Task: estimate the DFT-PBEsol result for ScIn3O6 (Cm).
Answer: mean distance from the In site to its first shell of neighbours 2.144 Å

Task: estimate the DFT (LDA) result for rhombohedral Bi.
Answer: lattice constant a 4.491 Å, lattice constant c 11.49 Å, density 10.38 g/cm³ and mean distance to the nearest neighbour 3.055 Å
In experiments on it, a = 4.546 Å (rhombohedral) and the density is 9.8 g/cm³ (rhombohedral, 298 K).

Task: estimate the DFT-PBE result for Tl2BC2 (I4/mmm).
Answer: volume 16 Å³/atom

Q: What does rev-vdW-DF2 give for ordered HfS0.25Se1.75 (P3m1, trigonal) (+1% biaxial strain parallel to (0001))?
A: The volume is 25 Å³/atom.

Task: estimate the DFT-PBEsol result for TaZrCN (P4/mmm).
Answer: formation energy -1.3 eV/atom

Q: What does PET-OMAD-S+D3(BJ) (machine-learned potential) give for BaSrZr2O6 (Fm-3m, cubic) (-1.6% biaxial strain parallel to (001))?
A: The volume is 14 Å³/atom.

Task: estimate the SCAN result for Sn (R-3).
Answer: theoretical band gap 0.0 eV
Measurements on Sn (α) find a band gap of 0.0 eV (300 K, direct).

Task: estimate the DFT (r2SCAN) result for Ti2N2O (Cmc2_1, orthorhombic).
Answer: elastic Debye temperature 436.1 K

Task: estimate the r²SCAN+D3(BJ) result for KLaSn2O6 (P4/mmm, tetragonal) (+1.5% biaxial strain parallel to (001)).
Answer: theoretical smallest direct gap 2.053 eV

Q: What does r²SCAN+rVV10 give for ordered Sn0.125Ge0.875O (Cm, monoclinic)?
A: The hole mass (harmonic mean over directions) is 0.475 m_e.

Task: estimate the DFT-PBEsol result for a 2D sheet of BiInSe2Te (remark: doubtful).
Answer: electron affinity 5.0 eV

Task: estimate the PET-MAD-S 1.6 (machine-learned potential) result for ordered PtGe0.5Si0.5 (Pmn2_1, orthorhombic) (-0.75% biaxial strain parallel to (010)).
Answer: volume 16 Å³/atom

Q: What does DFT-PBEsol give for Ga4P2AsSb (P-42m)?
A: The elastic Debye temperature is 345.3 K.

Task: estimate the rev-vdW-DF2 result for NbWTe4 (P-6m2, hexagonal) (uniaxially strained by -1% along [1-100]).
Answer: lattice constant a 3.576 Å, lattice constant c 13.93 Å, density 8.418 g/cm³, mean distance to the nearest neighbour 2.763 Å, shortest distance from Te to its first shell of neighbours 2.740 Å and longest distance from Te to its first shell of neighbours 2.794 Å

Q: What does DFT-PBE give for beta-HgS?
A: The shear modulus (Hill average) is 15.74 GPa, the Young's modulus (Hill average) is 42.75 GPa, the elastic constant C11 is 61.23 GPa, the elastic constant C12 is 44.72 GPa, the elastic constant C44 is 24.21 GPa and the Poisson's ratio (Hill average) is 0.358.
As measured, it has a C11 of 81.3 GPa (β, 300 K), a C12 of 62.2 GPa (β, 300 K) and a C44 of 26.4 GPa (cubic).

Task: estimate the DFT-PBEsol result for SnS2 (I4/m, tetragonal) (uniaxially strained by +0.75% along [001]) (remark: doubtful: the gap is so narrow that the bands may be inverted).
Answer: electron effective mass 0.15 m_e